Task: estimate the vdW-DF-cx result for an In atom occupying an Al lattice site in hexagonal intermetallic SrNi$_{3}$Al$_{2}$ in P6/mmm (substitution level 1/12).
Answer: density of states within about 0.4 eV of the Fermi level 0.465 states/eV per atom